Relaxed structures from a DFT study of In on Ga's site at the Ga core of the perfect 60° dislocation in GaP (F-43m)

They can include metastable forms and reference structures, such as a clean host or a free molecule. Learned potentials proposed many of the starting structures, and made any amorphous part.

The defect in the dipole's cell (Ga287InP288), relaxed in r2SCAN:
576
Lattice="18.2202 -18.9769 -0.8794 21.7806 18.9769 0.4988 0 0 15.4207" pbc="T T T"
P 23.849 -0.412 -0.226
P 22.12 -3.562 0.001
Ga 24.336 -2.755 0.005
Ga 17.611 -2.748 -0.005
P 20.067 -6.721 0.144
Ga 22.285 -5.932 0.126
P 15.467 -3.602 0.07
P 19.857 -16.214 0.193
Ga 15.506 -15.417 0.246
Ga 22.151 -15.431 0.2
P 22.313 -13.065 0.235
Ga 24.581 -12.284 0.239
Ga 17.867 -12.25 0.246
P 17.905 -9.887 0.247
P 24.65 -9.884 0.23
Ga 20.124 -9.089 0.238
P 26.884 -6.648 0.191
Ga 15.633 -5.95 0.203
P 29.168 -3.291 0.176
P 15.651 -13.058 0.304
Ga 26.895 -9.074 0.262
Ga 29.135 -5.756 0.254
P 10.659 -0.656 0.269
Ga 13.508 -9.116 0.369
P 13.466 -6.788 0.363
Ga 11.183 -2.925 0.387
P 11.316 -9.896 0.487
Ga 31.623 -2.632 0.47
Ga 9.106 -6.131 0.588
P 38.894 -0.421 0.637
P 6.883 -6.785 0.693
P 9.095 -3.843 0.708
P 32.249 -0.311 0.705
Ga 34.562 0.426 0.666
Ga 4.982 -2.752 0.843
P 35.063 2.76 0.805
Ga 33.117 6.77 0.925
P 5.522 -0.434 1.036
Ga 7.871 0.297 1.044
Ga 1.176 0.419 1.011
Ga 30.904 3.813 0.965
P 30.892 6.108 1.022
P 8.492 2.629 1.107
P 28.747 3.005 1.117
Ga 28.665 9.88 1.123
Ga 10.912 3.318 1.231
P 10.884 5.775 1.211
Ga 26.496 6.808 1.197
P 13.136 9.087 1.233
P 26.459 9.131 1.216
P 24.336 5.951 1.307
Ga 13.127 6.661 1.282
P 19.874 9.081 1.33
Ga 15.391 9.879 1.303
Ga 22.089 9.887 1.306
P 22.146 12.248 1.336
P 15.452 12.271 1.309
Ga 24.362 13.066 1.297
P 15.62 2.734 1.411
Ga 17.835 3.547 1.439
Ga 24.461 3.601 1.364
P 17.694 5.918 1.359
Ga 19.911 6.715 1.355
Ga 17.723 13.036 1.352
P 17.918 15.405 1.413
P 24.534 15.421 1.376
Ga 20.205 16.214 1.421
P 13.861 -0.509 1.496
P 22.313 2.754 1.451
Ga 16.007 0.378 1.596
P 20.525 -0.42 1.677
P 27.16 -0.338 1.701
Ga 22.693 0.407 1.661
P 18.756 -3.568 1.935
Ga 20.943 -2.768 1.9
P 25.574 -3.511 1.976
Ga 14.344 -2.808 1.978
Ga 27.828 -2.654 2.031
Ga 29.071 0.871 1.962
Ga 18.79 -15.407 2.128
Ga 21.198 -12.252 2.149
Ga 23.49 -9.09 2.134
P 16.744 -6.74 2.13
P 23.449 -6.707 2.069
Ga 18.934 -5.93 2.064
Ga 25.686 -5.896 2.094
P 16.542 -16.231 2.161
P 18.955 -13.043 2.166
Ga 14.598 -12.238 2.245
P 21.249 -9.878 2.152
P 28.011 -9.917 2.204
Ga 16.807 -9.093 2.179
P 30.269 -6.613 2.212
P 14.61 -9.899 2.274
Ga 12.369 -6.027 2.307
P 12.253 -3.708 2.294
Ga 10.22 -9.156 2.435
Ga 32.558 -5.883 2.352
P 32.715 -3.495 2.404
P 10.2 -6.852 2.49
Ga 35.064 -2.751 2.466
Ga 5.843 -5.97 2.644
P 35.574 -0.415 2.583
Ga 37.863 0.404 2.572
P 5.931 -3.634 2.745
Ga 8.143 -2.972 2.675
Ga 31.362 0.694 2.674
Ga 34.101 3.645 2.751
P 34.175 5.973 2.83
P 2.209 -0.402 2.933
P 31.899 2.965 2.861
P 8.764 -0.706 2.996
Ga 4.504 0.4 2.965
P 5.02 2.736 3.002
Ga 7.37 3.469 3.031
Ga 29.801 6.838 2.973
P 29.767 9.145 3.031
Ga 27.649 3.763 3.066
P 7.473 5.868 3.053
P 27.606 6.073 3.108
Ga 9.757 6.625 3.121
Ga 12.017 9.927 3.143
P 12.172 2.612 3.196
P 14.304 5.891 3.231
Ga 23.227 6.739 3.238
P 16.522 9.082 3.238
P 23.183 9.093 3.226
Ga 25.376 9.912 3.158
P 25.412 12.252 3.208
Ga 12.615 0.241 3.313
P 25.57 2.805 3.297
Ga 14.406 3.5 3.299
P 21.037 5.924 3.287
Ga 16.543 6.699 3.273
Ga 18.76 9.87 3.258
P 18.825 12.241 3.276
Ga 21.066 13.043 3.273
P 21.261 15.406 3.338
Ga 23.509 16.237 3.319
P 19 2.751 3.389
Ga 21.186 3.562 3.364
P 17.191 -0.423 3.567
P 23.849 -0.413 3.629
Ga 19.364 0.397 3.566
Ga 25.979 0.481 3.583
Ga 17.616 -2.765 3.841
P 15.467 -3.605 3.923
P 22.12 -3.564 3.856
Ga 24.335 -2.757 3.86
P 19.857 -16.212 4.047
Ga 22.148 -15.42 4.046
P 20.066 -6.721 3.999
P 26.882 -6.649 4.045
Ga 22.284 -5.933 3.98
P 29.166 -3.292 4.031
Ga 15.506 -15.416 4.101
P 22.305 -13.046 4.074
Ga 24.577 -12.281 4.091
Ga 17.868 -12.249 4.101
P 17.905 -9.887 4.102
P 24.63 -9.882 4.069
Ga 20.122 -9.089 4.059
Ga 26.884 -9.074 4.108
Ga 15.634 -5.952 4.058
Ga 29.135 -5.757 4.109
P 10.658 -0.655 4.125
P 15.652 -13.057 4.159
Ga 13.524 -9.117 4.215
P 13.468 -6.79 4.216
Ga 11.181 -2.924 4.243
P 11.326 -9.894 4.337
Ga 31.623 -2.632 4.325
Ga 9.104 -6.13 4.444
P 6.882 -6.784 4.548
P 38.894 -0.419 4.491
Ga 34.562 0.427 4.521
P 9.093 -3.842 4.564
P 32.249 -0.31 4.56
Ga 4.983 -2.757 4.699
P 35.063 2.761 4.66
Ga 30.906 3.813 4.819
Ga 33.119 6.771 4.778
P 5.526 -0.442 4.892
Ga 7.874 0.294 4.9
Ga 1.177 0.42 4.866
P 30.895 6.108 4.877
P 8.495 2.627 4.963
P 28.748 3.006 4.972
Ga 28.661 9.88 4.978
Ga 10.914 3.317 5.086
P 10.887 5.774 5.067
Ga 13.129 6.66 5.138
Ga 26.496 6.808 5.052
P 13.142 9.087 5.088
P 26.457 9.131 5.071
Ga 24.461 3.601 5.219
P 17.694 5.917 5.214
P 24.335 5.951 5.162
Ga 19.911 6.715 5.21
P 19.874 9.081 5.185
Ga 15.394 9.879 5.159
Ga 22.089 9.886 5.161
P 22.146 12.247 5.191
P 15.453 12.272 5.164
Ga 17.724 13.037 5.207
Ga 24.362 13.064 5.152
P 24.534 15.419 5.231
P 15.621 2.732 5.264
P 22.313 2.753 5.306
Ga 17.836 3.546 5.293
P 17.919 15.406 5.268
Ga 20.205 16.215 5.275
P 13.861 -0.51 5.35
Ga 16.008 0.375 5.446
P 20.525 -0.42 5.532
Ga 22.693 0.407 5.516
P 27.16 -0.337 5.556
P 18.755 -3.569 5.789
P 25.574 -3.511 5.832
Ga 14.344 -2.809 5.832
Ga 20.943 -2.768 5.754
Ga 29.071 0.872 5.816
P 23.449 -6.707 5.923
Ga 18.934 -5.929 5.918
Ga 25.686 -5.896 5.949
Ga 27.828 -2.654 5.886
P 16.542 -16.231 6.016
Ga 18.79 -15.407 5.982
P 18.955 -13.042 6.021
Ga 21.198 -12.252 5.999
P 21.249 -9.878 5.971
P 28.011 -9.917 6.049
Ga 16.807 -9.093 6.035
Ga 23.49 -9.09 5.983
P 16.744 -6.74 5.986
Ga 14.598 -12.238 6.1
P 14.611 -9.899 6.128
P 30.269 -6.613 6.067
P 12.253 -3.709 6.148
Ga 12.369 -6.027 6.159
Ga 32.558 -5.883 6.207
Ga 10.219 -9.156 6.283
P 10.199 -6.852 6.344
P 32.715 -3.495 6.259
Ga 35.064 -2.75 6.321
P 35.574 -0.415 6.437
Ga 37.863 0.404 6.427
Ga 5.843 -5.97 6.501
Ga 8.142 -2.972 6.532
Ga 31.362 0.694 6.53
P 5.931 -3.634 6.603
Ga 34.102 3.645 6.606
P 31.899 2.966 6.716
P 34.175 5.973 6.685
P 2.209 -0.402 6.787
Ga 4.504 0.4 6.814
P 5.02 2.737 6.846
Ga 29.802 6.838 6.826
P 8.763 -0.706 6.854
Ga 7.37 3.469 6.884
Ga 27.649 3.764 6.92
P 7.473 5.868 6.902
P 29.767 9.145 6.882
P 27.607 6.074 6.962
Ga 9.757 6.625 6.973
Ga 12.017 9.927 6.993
Ga 25.376 9.912 7.014
P 12.173 2.612 7.052
P 14.305 5.889 7.087
P 21.037 5.925 7.142
Ga 16.543 6.699 7.129
Ga 23.228 6.74 7.093
P 16.522 9.082 7.095
P 23.183 9.093 7.081
Ga 18.761 9.87 7.113
P 18.825 12.24 7.131
P 25.412 12.252 7.064
Ga 21.066 13.043 7.128
Ga 12.617 0.24 7.168
P 19.001 2.753 7.244
P 25.571 2.806 7.152
Ga 14.407 3.498 7.154
Ga 21.187 3.564 7.219
P 21.261 15.406 7.193
Ga 23.509 16.237 7.173
P 17.189 -0.415 7.419
Ga 19.366 0.4 7.42
Ga 25.98 0.482 7.438
P 23.85 -0.412 7.484
P 22.12 -3.562 7.711
Ga 17.612 -2.751 7.688
Ga 24.336 -2.755 7.716
Ga 22.285 -5.931 7.835
P 15.468 -3.603 7.777
P 19.857 -16.214 7.901
Ga 22.151 -15.431 7.893
P 22.313 -13.064 7.913
Ga 24.581 -12.283 7.942
P 24.65 -9.883 7.908
Ga 20.125 -9.089 7.881
P 20.067 -6.719 7.854
P 26.884 -6.647 7.9
Ga 15.632 -5.951 7.913
P 29.168 -3.291 7.885
Ga 15.506 -15.417 7.957
P 15.651 -13.058 8.014
Ga 17.868 -12.249 7.956
P 17.906 -9.887 7.958
Ga 26.895 -9.073 7.955
Ga 29.135 -5.755 7.964
P 10.659 -0.656 7.978
Ga 13.507 -9.117 8.061
P 13.466 -6.789 8.07
Ga 11.184 -2.926 8.098
P 11.315 -9.896 8.187
Ga 31.623 -2.632 8.18
Ga 9.106 -6.131 8.299
P 38.894 -0.421 8.345
P 6.883 -6.785 8.404
P 9.095 -3.843 8.419
P 32.249 -0.31 8.415
Ga 34.562 0.427 8.376
P 35.063 2.76 8.515
Ga 4.982 -2.752 8.555
Ga 33.117 6.77 8.632
P 5.522 -0.434 8.748
Ga 1.176 0.419 8.72
Ga 30.905 3.814 8.674
P 30.893 6.108 8.731
Ga 7.871 0.296 8.756
P 8.492 2.629 8.818
P 28.748 3.008 8.827
Ga 28.665 9.88 8.833
Ga 10.912 3.318 8.941
P 10.884 5.775 8.922
Ga 26.497 6.809 8.907
P 13.136 9.087 8.943
P 26.459 9.132 8.926
P 24.336 5.953 9.017
Ga 13.127 6.66 8.992
P 19.874 9.081 9.041
Ga 15.391 9.878 9.014
Ga 22.09 9.887 9.017
P 22.146 12.248 9.046
P 15.452 12.271 9.02
Ga 24.362 13.066 9.008
P 15.621 2.732 9.121
Ga 17.836 3.547 9.149
Ga 24.463 3.605 9.074
P 17.695 5.917 9.069
Ga 19.911 6.715 9.066
Ga 17.723 13.037 9.062
P 17.918 15.405 9.122
P 24.533 15.421 9.087
Ga 20.205 16.214 9.13
P 13.862 -0.51 9.206
P 22.315 2.758 9.161
Ga 16.009 0.375 9.303
P 20.528 -0.413 9.387
P 27.161 -0.335 9.411
Ga 22.696 0.412 9.371
P 18.75 -3.542 9.633
Ga 20.946 -2.76 9.608
P 21.315 -9.922 9.73
P 25.576 -3.508 9.687
Ga 14.346 -2.808 9.687
Ga 27.829 -2.652 9.74
Ga 29.072 0.873 9.668
Ga 18.79 -15.408 9.837
Ga 21.208 -12.277 9.836
Ga 23.52 -9.091 9.82
P 16.744 -6.739 9.84
P 23.45 -6.706 9.778
Ga 18.922 -5.894 9.754
Ga 25.686 -5.894 9.803
P 16.541 -16.233 9.871
P 18.954 -13.043 9.876
P 28.003 -9.915 9.908
Ga 16.775 -9.094 9.874
P 30.268 -6.613 9.922
Ga 14.593 -12.241 9.953
P 14.585 -9.901 9.971
Ga 12.371 -6.029 10.015
P 12.255 -3.71 10.003
Ga 10.223 -9.156 10.141
Ga 32.557 -5.884 10.062
P 32.714 -3.495 10.114
P 10.201 -6.852 10.2
Ga 35.063 -2.752 10.176
P 35.573 -0.417 10.293
Ga 37.863 0.402 10.282
Ga 5.844 -5.969 10.355
Ga 8.143 -2.971 10.386
Ga 31.361 0.693 10.384
P 5.931 -3.633 10.457
Ga 34.099 3.643 10.461
P 34.17 5.971 10.539
P 2.208 -0.4 10.643
P 31.897 2.965 10.571
P 8.764 -0.705 10.708
Ga 4.502 0.407 10.673
P 5.015 2.746 10.706
Ga 7.367 3.472 10.74
Ga 29.803 6.839 10.682
P 29.77 9.146 10.739
Ga 27.652 3.768 10.776
P 7.469 5.872 10.76
P 27.608 6.077 10.818
Ga 9.754 6.627 10.829
P 12.172 2.612 10.906
P 14.304 5.89 10.942
Ga 23.228 6.741 10.948
P 16.52 9.082 10.95
P 23.184 9.094 10.937
Ga 12.012 9.926 10.851
Ga 25.377 9.913 10.87
P 25.413 12.252 10.919
Ga 12.616 0.241 11.024
P 25.573 2.813 11.007
Ga 14.407 3.498 11.009
P 21.038 5.926 10.998
Ga 16.542 6.699 10.984
Ga 18.76 9.87 10.968
P 18.824 12.241 10.987
Ga 21.065 13.044 10.983
P 21.261 15.406 11.048
Ga 23.509 16.239 11.029
P 19.001 2.754 11.1
Ga 21.187 3.565 11.075
P 17.191 -0.417 11.278
P 23.856 -0.398 11.339
Ga 19.366 0.4 11.276
Ga 25.986 0.491 11.293
P 15.468 -3.603 11.634
P 22.136 -3.535 11.567
Ga 17.614 -2.756 11.552
Ga 24.348 -2.737 11.571
P 20.061 -6.576 11.706
Ga 22.304 -5.897 11.69
P 29.167 -3.292 11.741
P 19.856 -16.211 11.757
Ga 15.495 -15.432 11.812
Ga 22.147 -15.415 11.757
P 22.302 -13.041 11.784
Ga 17.843 -12.281 11.812
Ga 24.576 -12.28 11.801
P 17.775 -9.936 11.817
P 24.627 -9.881 11.779
In 20.128 -9.085 11.771
Ga 26.881 -9.074 11.818
P 26.881 -6.648 11.755
Ga 15.634 -5.95 11.768
Ga 29.134 -5.757 11.819
P 10.659 -0.656 11.835
P 15.63 -13.079 11.869
Ga 13.518 -9.118 11.925
P 13.468 -6.79 11.927
P 11.322 -9.895 12.047
Ga 11.184 -2.925 11.953
Ga 31.621 -2.634 12.035
Ga 9.106 -6.131 12.154
P 38.894 -0.42 12.201
Ga 34.557 0.421 12.231
P 6.883 -6.784 12.259
P 9.096 -3.843 12.274
P 32.245 -0.312 12.27
Ga 4.982 -2.752 12.409
P 35.054 2.752 12.37
Ga 30.905 3.813 12.53
Ga 33.118 6.77 12.489
P 5.522 -0.434 12.602
Ga 7.871 0.297 12.61
Ga 1.176 0.421 12.576
P 30.894 6.108 12.587
P 8.491 2.63 12.673
P 28.748 3.006 12.682
Ga 28.666 9.881 12.689
Ga 10.911 3.318 12.796
P 10.883 5.776 12.777
Ga 13.127 6.66 12.847
Ga 26.497 6.809 12.762
P 13.136 9.087 12.798
P 26.46 9.133 12.781
Ga 24.463 3.605 12.93
P 17.694 5.918 12.924
P 24.336 5.953 12.872
Ga 19.911 6.715 12.921
P 19.874 9.081 12.896
Ga 15.39 9.878 12.869
Ga 22.09 9.887 12.872
P 22.146 12.248 12.901
P 15.452 12.271 12.875
Ga 17.723 13.037 12.917
Ga 24.362 13.066 12.863
P 24.534 15.421 12.941
P 15.621 2.733 12.976
P 22.314 2.758 13.017
Ga 17.836 3.547 13.004
P 17.918 15.405 12.978
Ga 20.205 16.214 12.986
P 13.861 -0.51 13.061
P 20.527 -0.413 13.243
Ga 16.008 0.376 13.159
Ga 22.695 0.412 13.227
P 27.161 -0.336 13.267
P 18.749 -3.542 13.512
P 25.576 -3.508 13.542
Ga 14.345 -2.808 13.543
Ga 20.945 -2.76 13.467
Ga 29.071 0.873 13.53
P 23.45 -6.706 13.634
Ga 18.923 -5.895 13.647
Ga 27.83 -2.653 13.597
P 16.542 -16.234 13.727
Ga 18.79 -15.409 13.694
P 18.954 -13.044 13.733
Ga 21.209 -12.278 13.734
Ga 23.521 -9.091 13.718
P 16.744 -6.739 13.697
Ga 25.687 -5.894 13.66
Ga 14.593 -12.242 13.813
P 21.315 -9.922 13.814
P 28.003 -9.915 13.765
Ga 16.773 -9.094 13.763
P 30.268 -6.613 13.777
P 14.585 -9.901 13.851
Ga 12.371 -6.028 13.871
Ga 32.557 -5.884 13.917
P 12.255 -3.71 13.859
Ga 10.223 -9.157 13.998
P 32.714 -3.496 13.969
Ga 35.063 -2.752 14.031
P 10.201 -6.853 14.055
P 35.573 -0.417 14.148
Ga 37.863 0.402 14.138
Ga 5.844 -5.969 14.21
Ga 8.143 -2.971 14.241
Ga 31.362 0.693 14.241
P 5.931 -3.632 14.311
Ga 34.099 3.643 14.318
P 31.897 2.965 14.428
P 34.17 5.97 14.397
P 2.208 -0.4 14.498
Ga 4.502 0.407 14.527
Ga 29.802 6.838 14.538
P 8.764 -0.705 14.563
P 5.015 2.746 14.562
Ga 7.367 3.472 14.596
Ga 27.649 3.764 14.631
P 7.469 5.871 14.615
P 29.77 9.145 14.595
P 27.607 6.074 14.673
Ga 9.754 6.627 14.685
Ga 12.012 9.927 14.706
Ga 25.377 9.913 14.725
P 12.172 2.612 14.761
P 14.304 5.89 14.797
Ga 16.542 6.699 14.839
Ga 23.228 6.741 14.804
P 16.52 9.082 14.805
P 23.184 9.094 14.792
Ga 18.76 9.87 14.823
P 18.824 12.241 14.842
P 25.413 12.252 14.774
Ga 21.065 13.044 14.838
Ga 12.616 0.241 14.879
P 25.571 2.806 14.863
Ga 14.406 3.499 14.864
Ga 21.187 3.565 14.93
P 21.038 5.925 14.853
P 21.261 15.406 14.903
Ga 23.509 16.239 14.884
P 19 2.754 14.955
P 17.188 -0.412 15.136
Ga 19.365 0.4 15.132
Ga 25.98 0.482 15.148
